clean (0001) facet of Ru, reaction AlCl3 → AlCl2* + Cl* at a full inhibitor layer of (dimethylamino)trimethylsilane (bound by SiMe3(NMe2) → SiC5H14N* + ½ H2; 1.9 per nm²), 1.57 nm² supercell, gas pressure 10 Pa by transition-state theory on r²SCAN+rVV10 (remark: not checked against measurements; from a constrained structure, not a true saddle; the inhibitors move aside, over an unknown barrier; the top may be a constrained point on the way into the layer; with estimated vibrations) -> activation energy of the reaction from the adsorbed state, from the local Arrhenius slope at 250 °C 1.61 eV, log10 of the forward prefactor in s⁻¹ at 250 °C, with the adsorbed state as the initial state 13.5, log10 k_fwd (k_fwd in s⁻¹, adsorbed reactant) at 250 °C -2.0, common logarithm of the rate coefficient for the reverse process (per second) at 250 °C -9.3, log10 of the reaction probability at 250 °C -5.5
clean Cu(111) single-crystal surface, ordered monolayer of the carboxylic acid C19H38O2 (R-COOH → RCOO* + ½ H2, R = octadecyl), surface density 4.55 molecules per nm², 1 in each cell by optB88-vdW on rev-vdW-DF2 geometries (remark: this kind of calculation missed its lab check; such changes were mostly too negative; noisy by about 0.05 eV) -> work function change upon coating -1.10 eV
quartz (SiO2) (space group P3221, no. 154), defect pair of a vacant O site and Zr at the Si position, charge -1, spin 1/2, about C1 symmetry, nucleus: Si with 4 O at 1.58 to 1.63 Å, 3.27 Å from the atom with the most spin by HSE06 hybrid DFT (remark: the isotropic part lacks core polarization) -> ²⁹Si Fermi contact term -19.7 MHz, silicon-29 dipolar hyperfine coupling constant (A∥ − A_iso)/2 -1.09 MHz
isolated slab with 6 metal-atom layers built from bulk P42/nmc ZrO2 in the (110) orientation, planes indexed in a 3.6 Å × 3.6 Å × 5.2 Å cell, peroxide-type O adatom coverage of 1 per 26 Å² cell on each face by one-shot HSE06 on r²SCAN+rVV10 orbitals and geometries (remark: this method missed its lab check; it may have no barrier to the lower form; only metastable; the k-mesh can miss a band edge) -> IP (bulk VBM, average of both sides) 8.81 eV
amorphous Al2O3 with 7.2 OH per 100 Å² of surface, reaction O-H* + MoOCl4 → O-MoOCl3* + HCl at a full inhibitor layer of butylphosphonic acid (bound by BuPO3H2 + OH* → PC4H10O3* + H2O; 5.4 per nm²), less one molecule per cell,, 1.11 nm² supercell, gas pressure 10 Pa by transition-state theory on optB88-vdW//r²SCAN+rVV10 (remark: not checked against measurements; from a constrained structure, not a true saddle; one patch of a glass that a learned potential made; the reference layer relaxed to a lower form; the slab has a lower form; the true top may be higher; with estimated vibrations) -> log10 k_fwd (k_fwd in s⁻¹, adsorbed reactant) at 400 °C -1.9
V (space group Im-3m, no. 229), H in an interstitial position, H2 partial pressure of 1 bar, provided no compound precipitates by RPBE on rescaled r²SCAN geometries (remark: run without spin, though r2SCAN would give the crystal moments; beyond the dilute limit, so only a formal value) -> log₁₀ solubility of H (H/host atomic ratio) at 100 °C -0.5, log₁₀ solubility of H (H/host atomic ratio) at 400 °C -1.5
N dangling bond bonded to two Si, close to the interface of Si3N4 on (001) Si, 0.1 Å into the amorphous Si3N4 from interface 1, total charge 0, reaction: N• + H2 → N-H + H by r²SCAN + transition-state theory with a kT/h prefactor (remark: one path at one site in one model; the released atom ends up bonded, not free; a carrier stays in the bands, so the reacting atoms have another charge; not checked against measurements) -> log10(k_forward [s⁻¹]), ZPE included, at 125 °C 6.4, log10(k_forward [s⁻¹]), ZPE included, at 400 °C 9.3, log10 of the ZPE-corrected reverse rate constant in s⁻¹ at 125 °C -1.6, log10 of the ZPE-corrected reverse rate constant in s⁻¹ at 400 °C 4.6
reaction in water of the NH2O⁻ anion with the silicon nitride model compound Si(NH2)2(OH)-NHSiH3 to break the Si–N bond, 3 extra explicit H2O, [etchant] = 1 M, associative pathway by r²SCAN-D4/SMD//B3LYP-D4 (remark: this method missed its lab check) -> ΔG(separated reactants → reactant complex) at 25 °C -14.1 kJ mol⁻¹, relative Gibbs energy of TS1 (Si-O formation, 25 °C, separated reactants taken as zero) 33.1 kJ mol⁻¹, ΔG for forming the first intermediate, an adduct, from the separate reactants at 25 °C 10.4 kJ mol⁻¹, Gibbs energy ΔG of transition state 2 (transfer of hydrogen) relative to the infinitely separated reactants at 25 °C 41.0 kJ mol⁻¹, Gibbs energy ΔG of the 2nd intermediate (addition complex) relative to the infinitely separated reactants at 25 °C 44.2 kJ mol⁻¹, G(product complex) − G(separated reactants) at 25 °C -25.3 kJ mol⁻¹